Computed values

Task: estimate the DFT-PBEsol result for CCuNO [R3m].
Answer: calculated bandgap energy 1.4 eV

Q: What does RPBE give for H₄Si [Cmcm] (remark: doubtful: it includes the strain energy of another functional's geometry)?
A: The ΔH_f is 0.5 eV per atom.

Task: estimate the DFT-r2SCAN result for the copper indium aluminum oxide Cu₄In₃AlO₈ [P2/m] (at 4 GPa).
Answer: first-shell O bond distance (max.) 2.204 Å and relative volume variation -2.662 %

Task: estimate the HSE06@PBE result for ordered Sn₀.₅Si₀.₅C [P6₃mc] (+1.5% uniaxial strain along [11-20]).
Answer: calculated bandgap energy 2.3 eV

Q: What does DFT-PBEsol give for the yttrium gallium aluminum nitride Y₂Ga₂AlN₅ [I-4m2]?
A: The average volume per atom is 14 Å³ per atom.

Task: estimate the HSE06@PBE result for FO₂Ta [P4/mmm].
Answer: calculated min. direct gap 4.383 eV
Measurements on FO2Ta (Pm-3m) find an optical gap of 4.1 eV (powder, diffuse reflectance).

Q: What does GW (G0W0 from PBE) give for As₂PbSe₂Te₂ [R-3m] (remark: doubtful: the step to a band edge, which was taken from another method's bands, may not hold here)?
A: The calculated bandgap energy is 0.3 eV.

Task: estimate the HSE06@PBE result for the sodium silver niobium oxide NaAgNb₂O₆ [R3] (at 2 GPa).
Answer: calculated min. direct gap 3.967 eV